First-principles data

## monoclinic Co₄B₃ (C2/c), -3% axial strain in the [010] direction
DFT-PBEsol results
DOS within ~0.4 eV of EF: 0.920 states/eV per atom
DOS spin polarization near EF: -21.35 %
maximum local spin moment: 0.325 Bohr magnetons
strain energy: 6.916 meV atom⁻¹
tension-positive uniaxial stress: -9.174 GPa

## orthorhombic Ti₈CN₃ (C222), ε_biax = +3% in the (001) plane, all other strains zero
DFT-PBEsol results
DOS within ~0.4 eV of EF: 0.534 states/eV per atom
strain energy: 26.27 meV atom⁻¹
mean in-plane stress σ∥ (positive = tensile): 10.69 GPa

## VTaO4 (I-4m2), no spin
DFT-r2SCAN results
DOS within ~0.4 eV of EF: 0.492 states/eV per atom

## WRe3O12 (Pmm2)
rVV10 results
remark: doubtful
DOS within ~0.4 eV of EF: 0.340 states/eV per atom

## hexagonal ReW₃S₈ (P-6m2), under 4.5 GPa pressure
r²SCAN+rVV10 results
DOS within ~0.4 eV of EF: 0.241 states/eV per atom

## Ba3Mn2Se8 (R-3m)
revPBE results
DOS within ~0.4 eV of EF: 0.403 states/eV per atom
DOS spin polarization near EF: 84.51 %
maximum local spin moment: 1.952 Bohr magnetons

## orthorhombic Ti₂NbHfO₈ (Pmmm), (001) in-plane biaxial strain of -3.6%
DFT-r2SCAN results
DOS within ~0.4 eV of EF: 0.329 states/eV per atom
strain energy: 62.02 meV atom⁻¹
mean in-plane stress σ∥ (positive = tensile): -25.86 GPa

## Ti4Pt3NiSi8 (Pm), +2% uniaxial strain along [001]
DFT-PBE results
DOS within ~0.4 eV of EF: 0.590 states/eV per atom
strain energy: 2.306 meV atom⁻¹
tension-positive uniaxial stress: 2.194 GPa

## hexagonal chromium antimonide (P6₃/mmc), input structure: wurtzite (B4)
DFT-PBE results
DOS within ~0.4 eV of EF: 0.513 states/eV per atom
DOS spin polarization near EF: 73.88 %
maximum local spin moment: 3.160 Bohr magnetons
energy relative to the P63/mmc phase: 306.4 meV atom⁻¹
lab value: CrSb (NiAs type, P63/mmc): ordered moment = 2.8 μB (for Cr, neutron diffraction)

## trigonal Ge₂Si₅C₅ (P3m1), under 1 GPa pressure
r²SCAN+rVV10 results
DOS within ~0.4 eV of EF: 0.198 states/eV per atom

## trigonal ReMo₃S₅Se₃ (P3m1), +2.4% axial strain in the [11-20] direction
optB88-vdW results
DOS within ~0.4 eV of EF: 0.314 states/eV per atom

## orthorhombic GaPtCa (Pnma), -2% axial strain in the [100] direction
DFT-r2SCAN results
DOS within ~0.4 eV of EF: 0.496 states/eV per atom
strain energy: 2.010 meV atom⁻¹
tension-positive uniaxial stress: -1.678 GPa

## AuAlS2 (P4/mmm), +1% biaxial strain in the (010) plane
r²SCAN+rVV10 results
DOS within ~0.4 eV of EF: 0.308 states/eV per atom

## hexagonal Ru₇Si₄ (P-6m2), fixed Ni₇Si₄ cell
DFT-PBE results
DOS within ~0.4 eV of EF: 0.853 states/eV per atom

## orthorhombic TaHf₂GeO₈ (Pmm2), under 1.5 GPa pressure
DFT-PBEsol results
DOS within ~0.4 eV of EF: 0.176 states/eV per atom

## MnPBr (Pca21), no spin
DFT (LDA) results
remark: doubtful
DOS within ~0.4 eV of EF: 1.230 states/eV per atom

## tetragonal In₂Ni₈Se (P4/mmm)
DFT (LDA) results
DOS within ~0.4 eV of EF: 0.653 states/eV per atom

## orthorhombic PdTi (Pmma), under 9 GPa pressure
DFT-PBE results
DOS within ~0.4 eV of EF: 1.150 states/eV per atom

## TiMo3Ge8 (Pm), -3% uniaxial strain along [100], other dimensions held
DFT-PBEsol results
DOS within ~0.4 eV of EF: 0.363 states/eV per atom
strain energy: 13.19 meV atom⁻¹
tension-positive uniaxial stress: -9.132 GPa

## ScB5N6 (P-6m2)
DFT (LDA) results
DOS within ~0.4 eV of EF: 0.122 states/eV per atom

## orthorhombic tellurium (Cmmm)
DFT-PBEsol results
DOS within ~0.4 eV of EF: 0.580 states/eV per atom

## Ti2NbMoS8 (P3m1)
DFT-PBE results
DOS within ~0.4 eV of EF: 0.383 states/eV per atom

## cubic GaCr₄Se₈ (F-43m)
DFT-r2SCAN results
remark: doubtful
DOS within ~0.4 eV of EF: 0.320 states/eV per atom
DOS spin polarization near EF: 56.22 %

## NiAs (Cmc21)
DFT-PBE results
DOS within ~0.4 eV of EF: 0.540 states/eV per atom